Calculations on Al on Y's site next to interstitial O in cubic Y2O3 (Ia-3) (charge -2, on the Y site with 6 O at 2.25 to 2.33 Å, atom: Y with 7 O at 2.22 to 2.52 Å, 2.2 Å from the defect) with PBEsol ΔSCF on r²SCAN geometries (remark: such values missed their lab check, which had only other elements) yield a core-level Y 3d binding-energy shift (relative to the same site in the perfect crystal) of -0.47 eV and a core-level Y 3d binding-energy shift (relative to the mean over Y's sites in the perfect crystal) of -0.49 eV.